First-principles data

Within DFT-r2SCAN, LiCuMg2Te3 (lithium copper magnesium telluride) (Cmcm, no. 63) is found to have a modulus of elasticity in shear of 9 GPa and a modulus of elasticity in tension of 23 GPa.